compound  space group  system  theory  remark  surface energy [J/m2]
TaRhP (tantalum rhodium phosphide)  Pnma, no. 62  (001) slab, slab thickness = 3.6 Å  HISS  doubtful: it includes the strain energy of another functional's geometry  2.47
Nb4GaGe (niobium gallium germanide)  P4/mcc, no. 124  (101) slab, slab thickness = 4.0 Å  GGA-PBEsol  -  2.17
Mg-Nb-Pd compound Mg2NbPd3  P4/mmm, no. 123  (101) slab, slab thickness = 14.1 Å  optB86b-vdW  doubtful: it includes the strain energy of another functional's geometry  1.89
VNiGe  Pnma  (010) surface, 7.2 Å film  HSE  doubtful: it includes the strain energy of another functional's geometry  1.54